Within DFT-LDA, Cd1 S1 Se2 Zn2 (Cm, No. 8) (remark: doubtful: it includes the strain energy of another functional's geometry) is found to have an enthalpy of formation of -0.65 eV per atom. Within DFT-LDA, aluminum-site gallium (site 1 of 3) in Al6 Co1 (R-3m, No. 166) (1 out of 24) is found to have an energy of substitution of 0.19 eV. Within DFT (PBE), Co2PtPdSi2 (P-4m2) is found to have a lattice constant a of 3.904 Å and a c of 5.460 Å. A neutral carbon monovacancy (5-fold site) in Al3 C3 Sc1 (P63/mmc, No. 194) (42-atom supercell, referenced to the pure elements) was studied in PET-OMat-S (machine-learned potential), where its E_form equals 2.10 eV. A neutral zinc monovacancy in ZnAl2O4 spinel (Fd-3m, No. 227) (28-atom supercell, referenced to the pure elements) was studied in PBEsol+D3(BJ) (remark: doubtful: it includes the strain energy of another functional's geometry), where its E_form equals 7.13 eV. Within DFT (PBE), ZrTi4N5 (I4/m) is found to have a DOS near E_F (about ±0.2 eV) of 0.437 states/eV per atom. Within r2SCAN meta-GGA, the O2 Ti1(10-11) surface (P3121, No. 152) (3.9 Å thick film) is found to have a vertical distance between the film's topmost and bottommost nuclei of 2.000 Å. Within DFT (PBE), the Al3 As2 Sb1(010) surface (Imm2, No. 44) (18.8 Å thick film) is found to have a surface energy of 0.70 J/m^2. Within DFT (PBE), the Ge1 N4 Si2(010) surface (P21/m, No. 11) (5.9 Å thick film) is found to have an ionization potential (IP) of 6.19 eV. the cubic CdF2(110) surface (5.6 Å thick film) was studied in HSE06@PBE, where its calculated band gap equals 5.05 eV. As measured, bulk CdF2 (cubic fluorite, Fm-3m) has a band gap of 8.0 eV. Within DFT-LDA, a (001) film of MoSi2 (about 8 Å thick) is found to have a work function of 4.59 eV. Within r2SCAN meta-GGA, antimony-site germanium in As1 Ga1 In1 Sb1 (R3m, No. 160) (1 out of 7) is found to have an energy of substitution of 0.51 eV. Within DFT (PBE), B1 Ni2 (I4/mcm, No. 140) is found to have a DOS near E_F (about ±0.4 eV) of 0.641 states/eV per atom. Within PET-OMAD-S (machine-learned potential), ScHfRu2 (P4/mmm) is found to have a C44 of 53.90 GPa, a ν_H of 0.305, a longitudinal acoustic velocity (polycrystalline average) of 4.894 km s⁻¹, a transverse sound velocity v_t of the polycrystalline aggregate of 2.594 km s⁻¹ and a Debye temperature from elastic constants of 341.5 K. A sheet of MoSeTe (R3m) (1 layer) was studied in PBE+D3(BJ) (remark: doubtful), where its conduction-band effective mass equals 0.61 m_0. Within DFT (PBE), MnRuP2 (Pmc21) is found to have an enthalpy of formation of -0.60 eV per atom. A 2D slab of Ge1 S2 (P42/nmc, No. 137) (layer count 3) was studied in r2SCAN+D3(BJ), where its energy of cleavage equals 0.30 J/m^2. Within LDA (VWN), the Au1 Zr2(001) surface (I4/mmm, No. 139) (5.7 Å thick film) is found to have a DOS near E_F (about ±0.2 eV) of 1.786 states/eV per atom. Within DFT-LDA, a neutral Al vacancy (site 2 of 2) in Ga3Al2P5 (Cm) (30-atom cell, from the pure elements) (remark: doubtful: it includes the strain energy of another functional's geometry) is found to have an E_form of 4.99 eV. Hf1 Se2 Te2 Ti1 (Pm, No. 6) was studied in r2SCAN meta-GGA, where its DOS near E_F (about ±0.4 eV) equals 0.351 states/eV per atom. Within rev-vdW-DF2, niobium-site yttrium (site 3 of 3) in C2 Nb1 Si1 (P3m1, No. 156) (1 out of 9) is found to have a DOS near E_F (about ±0.4 eV) of 0.347 states/eV per atom. Nitrogen-site selenium in θ-TaN (1 out of 18) was studied in DFT (PBE), where its DOS near E_F (about ±0.4 eV) equals 0.085 states/eV per atom. Ge3 Si5 (Pm, No. 6) was studied in r2SCAN meta-GGA, where its volume per atom equals 21.1 Å3/atom. Within DFT (PBEsol), the monoclinic TiO(100) surface (16.7 Å thick film) is found to have a work function of 3.27 eV. Experimentally, TiO (phase not stated) has a work function of 4.7 eV (photoemission spectroscopy).